Calculated properties

Crystal & Space group & System & Method & Nearest-neighbour P–Al distance, charge state +1 [Å] & Nearest-neighbour P–Al distance, charge state -1 [Å] \\
\hline
Al$_4$Sb$_3$As & No. 215 & phosphorus in an interstitial position ($\mathrm{P_{i}}$), alloy with an ordered atomic arrangement & DD-RSH-CAM & 2.26 & 2.31 \\